Simulation summary

crystal	symmetry	functional	remark	highest phonon wavenumber at q = 0 (without LO–TO splitting) [1/cm]
AgMg2WO6	P1	DFT (r2SCAN)	without LO-TO splitting	795